Simulation summary

We ran DFT (r2SCAN) on BaPdZn2Si in I4mm, tetragonal and found that its lowest optical phonon frequency at Γ (imaginary shown as negative) is 78.70 1/cm.

We ran DFT (r2SCAN) on SrAl2Te4 in I422, tetragonal (-2.25% biaxial strain in the (001) plane) and found that its lowest optical phonon frequency at Γ (imaginary shown as negative) is 41.48 1/cm, its mean high-frequency relative permittivity is 6.672 and its n_avg (long-wavelength limit, mean over directions) is 2.583.

We ran hybrid DFT (HSE06) on AgTaCl6 in R-3, rhombohedral (+1.5% biaxial strain in the (0001) plane) and found that its lowest optical phonon frequency at Γ (imaginary shown as negative) is 27.04 1/cm.

We ran PET-MAD-S 1.6 (machine-learned potential) on ordered Ge0.5Si4.5C in Pmm2, orthorhombic (+1.6% uniaxial strain along [100]) and found that its lowest optical phonon frequency at Γ (imaginary shown as negative) is 88.49 1/cm.

We ran LC-ωPBE on Na2ThAs2 in P-3m1, trigonal (+2.4% biaxial strain in the (11-20) plane, other dimensions held) and found that its lowest optical phonon frequency at Γ (imaginary shown as negative) is 94.30 1/cm.

When YAsTe in P4/nmm, tetragonal (at 4.5 GPa) is calculated with vdW-DF2, the lowest optical phonon frequency at Γ (imaginary shown as negative) is -36.41 1/cm.

We ran DFT (r2SCAN) on Ti2Nb2Ru in R-3m and found that its lowest optical phonon frequency at Γ (imaginary shown as negative) is 159.9 1/cm.

When IrAuIn2 in Pmmm, orthorhombic is calculated with DFT (PBEsol), the lowest optical phonon frequency at Γ (imaginary shown as negative) is 35.96 1/cm.

We ran DFT (PBEsol) on Zn3InSnSe2 in R-3m, rhombohedral and found that its lowest optical phonon frequency at Γ (imaginary shown as negative) is -48.18 1/cm.

When Rb2Cu2SeTe in P-6m2, hexagonal is calculated with DFT (r2SCAN), the lowest optical phonon frequency at Γ (imaginary shown as negative) is 29.62 1/cm.

We ran DFT (PBEsol) on PbCd4SeTe4 in I4/mmm, tetragonal (on the lattice of PbSn4SeTe4) and found that its lowest optical phonon frequency at Γ (imaginary shown as negative) is -25.41 1/cm.

We ran PET-MAD-S 1.6+D3(BJ) (machine-learned potential) on Bi3AsSe3Te3 in R3m, rhombohedral and found that its lowest optical phonon frequency at Γ (imaginary shown as negative) is 16.73 1/cm.

We ran DFT (PBEsol) on Sb2Te2O7 in C2/m, monoclinic and found that its lowest optical phonon frequency at Γ (imaginary shown as negative) is -42.24 1/cm, its mean high-frequency relative permittivity is 5.452 and its n_avg (long-wavelength limit, mean over directions) is 2.335.

When Ca4PbO5 in I4/m, tetragonal is calculated with hybrid DFT (HSE06), the lowest optical phonon frequency at Γ (imaginary shown as negative) is -123.2 1/cm.

We ran rVV10 on GeS in P3m1, trigonal and found that its lowest optical phonon frequency at Γ (imaginary shown as negative) is 212.6 1/cm.

We ran DFT (r2SCAN) on beta-BaHfP2O8 (-1.5% biaxial strain in the (0001) plane) and found that its lowest optical phonon frequency at Γ (imaginary shown as negative) is -113.8 1/cm, its mean high-frequency relative permittivity is 2.854, its n_avg (long-wavelength limit, mean over directions) is 1.690 and its refractive index difference n_e − n_o is 0.018.